With DFT-r2SCAN, we obtain for tetragonal H2Sb2SiTi5 (No. 140) (remark: the magnetic order is undecided) a largest atomic moment of 0.11 μB, a magnetisation of 0.07 T, a size of the spin polarisation at Fermi level of 16 % and a lead of parallel spins over the best other order of 2.8 meV per magnetic atom.
Calculations on tetragonal Al2Cu2NbSc (No. 122) with DFT-r2SCAN yield a shear modulus of 65 GPa and a Young's modulus of 165 GPa.
With r²SCAN linear response, we obtain for monoclinic BaNS4V3 (No. 12) (transition: Néel) a Curie-Weiss temperature by linear response of 226 K.
Calculations on monoclinic S3SiSn (No. 11) with rev-vdW-DF2 yield a density of 3.45 g/cm³.
Calculations on Mg3HfO5 (Pmma) with DFT-r2SCAN yield a volume of 10.9 Å³ per atom.
Calculations on orthorhombic BaBiCuF7 (No. 33) with DFT-r2SCAN yield a formation energy of -2.83 eV per atom.
With DFT-r2SCAN, we obtain for monoclinic Cu2O3Si (No. 4) a calculated band gap of 0.59 eV.
With DFT-r2SCAN, we obtain for the rhombohedral Mn7Nb3V2(11-23) surface (No. 160) a surface energy of 2.33 J/m².
With DFT-r2SCAN, we obtain for monoclinic AlGdO2 (No. 14) a volume of 12.7 Å³ per atom.
With r²SCAN+rVV10, we obtain for hexagonal Fe3GeMnTa (No. 186) a largest atomic moment of 3.49 μB, a magnetisation of 1.32 T, a size of the spin polarisation at Fermi level of 3 % and a lead of parallel spins over the best other order of 66 meV per magnetic atom.
Calculations on orthorhombic CuGaP2Sr (No. 74) with DFT-r2SCAN yield a density of 4.83 g/cm³ and a cohesive energy of 3.74 eV/atom.
With DFT-r2SCAN, we obtain for orthorhombic Pt3Sc3Si2 (No. 63) a shear modulus of 39 GPa and a Young's modulus of 106 GPa.